KAcSiTe₄ (P2₁) by r²SCAN+rVV10 => mh* along the heaviest direction 8.29 mₑ, energy separation to the next band at the valence band maximum 0.25 eV, minimum energy separation to the next conduction band for states near the CBM 0.17 eV, closest approach in energy of the top valence band to the next lower band around the VBM 0.13 eV
Ruddlesden–Popper Ba₃Zr₂O₇ by r2SCAN => volume 16.1 A^3/atom